Within r²SCAN molecular dynamics, the recoil ejection of SiF2 from the surface of initially bare β-Si3N4(10-10), then modified (added HF: 6.8 per nm²) (kick along the outward normal to the group SiF2 as a whole, which has 2 Si-N bonds to the surface and whose Si lies 2.26 Å below the highest atom, 1.32 nm² cell at 0 K, one trajectory after a recoil of 13.9 eV) is found to have a kinetic energy of the SiF2 centre-of-mass motion normal to the surface after 8.44 fs of 11.66 eV, a kinetic energy of the SiF2 centre-of-mass motion normal to the surface after 17.39 fs of 8.00 eV, a kinetic energy of the SiF2 centre-of-mass motion normal to the surface after 30.89 fs of 3.71 eV, a kinetic energy of the SiF2 centre-of-mass motion normal to the surface after 50.39 fs of 1.15 eV, a kinetic energy of the SiF2 centre-of-mass motion normal to the surface after 80.39 fs of 0.85 eV and a kinetic energy of the SiF2 centre-of-mass motion normal to the surface after 113.39 fs of 0.84 eV.